Computed values

crystal; symmetry; theory; remark; result; expt.
Cu2CaF9; P321; r2SCAN meta-GGA; -; "hydrostatic pressure coefficient of the energy gap -25.6 meV/GPa; calculated band-gap deformation potential dE_g/d ln V 0.72 eV; calculated direct-gap volume deformation potential aV 0.79 eV; d ln M/d ln V -0.08; incompressibility K 28.0 GPa"; -
IrRhMn2Ti2Ge2; P-4m2; r2SCAN meta-GGA; -; "hydrostatic pressure coefficient of the energy gap 4.1 meV/GPa; calculated band-gap deformation potential dE_g/d ln V -0.95 eV; calculated direct-gap volume deformation potential aV -0.89 eV; incompressibility K 231 GPa"; -
GaN5O14; C2; r²SCAN+rVV10; -; "hydrostatic pressure coefficient of the energy gap 112 meV/GPa; calculated band-gap deformation potential dE_g/d ln V -2.23 eV; calculated direct-gap volume deformation potential aV -2.25 eV; incompressibility K 19.9 GPa"; -
CuTlAsO4; C2/c; r2SCAN meta-GGA; -; "hydrostatic pressure coefficient of the energy gap -10.3 meV/GPa; calculated band-gap deformation potential dE_g/d ln V 0.20 eV; calculated direct-gap volume deformation potential aV -0.29 eV; d ln M/d ln V 0.11; incompressibility K 19.1 GPa"; -
BaCuO4; P-1; r2SCAN meta-GGA; -; "hydrostatic pressure coefficient of the energy gap -27.5 meV/GPa; calculated band-gap deformation potential dE_g/d ln V 1.23 eV; calculated direct-gap volume deformation potential aV 1.15 eV; d ln M/d ln V 0.99; incompressibility K 44.8 GPa"; -
Ca2ScSbO6; P21/c; r2SCAN meta-GGA; -; "hydrostatic pressure coefficient of the energy gap 42.4 meV/GPa; calculated band-gap deformation potential dE_g/d ln V -6.93 eV; calculated direct-gap volume deformation potential aV -7.61 eV; incompressibility K 163 GPa"; -
C14H14O7Zn; P2_1; r²SCAN+rVV10; -; "hydrostatic pressure coefficient of the energy gap -114 meV/GPa; calculated band-gap deformation potential dE_g/d ln V 1.93 eV; calculated direct-gap volume deformation potential aV 1.93 eV; incompressibility K 16.9 GPa"; -
CaLa2B10O19; C2; r2SCAN meta-GGA; -; "hydrostatic pressure coefficient of the energy gap 60.6 meV/GPa; calculated band-gap deformation potential dE_g/d ln V -6.83 eV; calculated direct-gap volume deformation potential aV -6.65 eV; incompressibility K 113 GPa"; -
alpha-MnTe; -; r²SCAN+rVV10; -; "hydrostatic pressure coefficient of the energy gap -78.0 meV/GPa; calculated band-gap deformation potential dE_g/d ln V 4.40 eV; calculated direct-gap volume deformation potential aV 2.56 eV; d ln M/d ln V 0.26; incompressibility K 56.5 GPa"; bulk modulus 54 GPa
ScGeNbO6; P4_2nm; r2SCAN meta-GGA; -; "hydrostatic pressure coefficient of the energy gap 1.1 meV/GPa; calculated band-gap deformation potential dE_g/d ln V -0.24 eV; calculated direct-gap volume deformation potential aV -0.24 eV; incompressibility K 214 GPa"; -
NdFe3B4O12; R32; r²SCAN+U; "4f levels left out; 4f moments left out"; "hydrostatic pressure coefficient of the energy gap 17.1 meV/GPa; calculated band-gap deformation potential dE_g/d ln V -2.90 eV; calculated direct-gap volume deformation potential aV -2.98 eV; d ln M/d ln V 0.04; incompressibility K 169 GPa"; -
CuYS2; Pnma; r2SCAN meta-GGA; -; "hydrostatic pressure coefficient of the energy gap -13.2 meV/GPa; calculated band-gap deformation potential dE_g/d ln V 1.02 eV; calculated direct-gap volume deformation potential aV 0.17 eV; incompressibility K 77.0 GPa"; -